DFT results

[r2SCAN] La2MgO4 [I4/mmm]: electron Fröhlich coupling constant = 2.36, electron polaron binding energy Ep = 140 meV, electron-polaron mass m_pol = 0.92 m0, hole polaron coupling constant (Froehlich alpha) = 5.47, polaronic binding energy of a hole = 331 meV, mean energy of the longitudinal polar phonons = 57 meV
[r2SCAN] CaAl4S7 [Pmn21]: electron Fröhlich coupling constant = 1.82, electron polaron binding energy Ep = 79 meV, electron-polaron mass m_pol = 1.1 m0, mean energy of the longitudinal polar phonons = 42 meV